First-principles data

Mg3HgSeSTe2 (No. 156)
functional: MACE-MPA-0 (machine-learned potential)
lowest Γ-point phonon frequency excluding acoustic modes (imaginary reported as negative): 27.89 cm^-1

ZrPtSi (No. 216), (001) in-plane biaxial strain of -1.5%
functional: DFT (PBE)
lowest Γ-point phonon frequency excluding acoustic modes (imaginary reported as negative): 209.1 cm^-1

Co6Pd (No. 164)
functional: MEAM (force field)
lowest Γ-point phonon frequency excluding acoustic modes (imaginary reported as negative): 33.67 cm^-1

NaLiClBr (No. 160), pressure: 1 GPa
functional: DFT (PBE)
lowest Γ-point phonon frequency excluding acoustic modes (imaginary reported as negative): 87.95 cm^-1
average high-frequency dielectric constant: 2.946
directionally averaged long-wavelength refractive index: 1.716
extraordinary minus ordinary refractive index: -0.012

KTaO3 (potassium metatantalate) (No. 221), -3% (001) biaxial strain, out-of-plane dimension fixed
functional: DFT (PBEsol)
remark: doubtful
lowest Γ-point phonon frequency excluding acoustic modes (imaginary reported as negative): -137.4 cm^-1

Si3Ge5 (No. 25), +1.5% (100) biaxial strain, out-of-plane dimension fixed
functional: DFT (r2SCAN)
lowest Γ-point phonon frequency excluding acoustic modes (imaginary reported as negative): 89.19 cm^-1

Mg2SnGeO6 (No. 146)
functional: SevenNet-l3i5 (machine-learned potential)
lowest Γ-point phonon frequency excluding acoustic modes (imaginary reported as negative): 193.4 cm^-1

wurtzite-derived β-copper(I) gallium oxide, (100) in-plane biaxial strain of -1.5%
functional: DFT (PBEsol)
lowest Γ-point phonon frequency excluding acoustic modes (imaginary reported as negative): 53.01 cm^-1

LiZnB2 (No. 187)
functional: DFT (PBE)
lowest Γ-point phonon frequency excluding acoustic modes (imaginary reported as negative): -150.6 cm^-1

MgW (No. 65), (001) in-plane biaxial strain of +1.5%
functional: DFT (PBEsol)
lowest Γ-point phonon frequency excluding acoustic modes (imaginary reported as negative): 108.3 cm^-1

hcp elemental magnesium, (0001) in-plane biaxial strain of -2%
functional: DFT (PBE)
lowest Γ-point phonon frequency excluding acoustic modes (imaginary reported as negative): 149.1 cm^-1

hcp metallic silver
functional: DFT (PBEsol)
lowest Γ-point phonon frequency excluding acoustic modes (imaginary reported as negative): 71.32 cm^-1

W4Se7Te (P3m1), -3.6% biaxial strain in the (0001) plane
functional: GFN1-xTB (tight binding)
lowest Γ-point phonon frequency excluding acoustic modes (imaginary reported as negative): 19.01 cm^-1

CaSO4 (anhydrous calcium sulfate) (No. 216), +1% strain applied along the [111] axis
functional: RPBE
lowest Γ-point phonon frequency excluding acoustic modes (imaginary reported as negative): -36.60 cm^-1
average high-frequency dielectric constant: 1.825
directionally averaged long-wavelength refractive index: 1.351
extraordinary minus ordinary refractive index: 0.002
measured: unstrained CaSO4 (anhydrite, Cmcm): electronic permittivity = 2.5 (polycrystal, optical frequencies), refractive index = 1.575 (at 589 nm, single listed index), size of the birefringence = 0.044 (at 589 nm)

Pb3S2Se (No. 164)
functional: MACE-MPA-0 (machine-learned potential)
lowest Γ-point phonon frequency excluding acoustic modes (imaginary reported as negative): 27.18 cm^-1

HfMoN2 (No. 187), (0001) in-plane biaxial strain of -1%
functional: DFT (PBEsol)
lowest Γ-point phonon frequency excluding acoustic modes (imaginary reported as negative): 108.7 cm^-1